DFT results

1. a-InGaZnO4 model prepared by cooling at 270 K/ps, In atom (bonded to 6 O at 2.10 to 2.30 Å), defect-free, melt-quenched sample 1: DFT-r2SCAN (remark: such values missed their lab check, which had only other elements; a learned potential made the glass) quadrupole coupling C_Q of ¹¹⁵In 193 MHz, field-gradient asymmetry η 0.69
2. amorphous In2O3, In atom (bonded to 5 O; 3.52 Å from the defect) at an O vacancy (charge +2; the missing O was bonded to 4 In; nearest metals In at 2.1 Å, In at 2.2 Å, In at 2.3 Å, In at 2.7 Å and In at 3.5 Å): LAK on r2SCAN geometries (remark: such values missed their lab check, which had only other elements; a learned potential made the glass; the structure isn't a minimum in HSE06; includes a lasting rearrangement of the glass) quadrupole coupling C_Q of ¹¹⁵In 198 MHz
3. amorphous In-Ga-Zn oxide (In:Ga:Zn = 4:1:1), In atom (bonded to 5 O; 2.56 Å from the defect) at interstitial H (charge -1; as H on metal; nearest metals In at 1.9 Å, In at 2.2 Å, In at 2.5 Å, In at 2.6 Å and Zn at 3.2 Å): LAK on r2SCAN geometries (remark: such values missed their lab check, which had only other elements; a learned potential made the glass; usually not the lowest form at this charge; includes a lasting rearrangement of the glass; the sign means little, as η is near 1) quadrupole coupling C_Q of ¹¹⁵In -262 MHz
4. In-Ga-O in the amorphous phase (In:Ga at. ratio 1:1), In atom (bonded to 7 O; 2.69 Å from the defect) at interstitial H (charge +1; as a hydroxyl; nearest metals In at 2.6 Å, In at 2.7 Å, In at 2.7 Å, In at 3.0 Å and Ga at 3.0 Å): LAK on r2SCAN geometries (remark: such values missed their lab check, which had only other elements; a learned potential made the glass; includes a lasting rearrangement of the glass) quadrupole coupling C_Q of ¹¹⁵In -197 MHz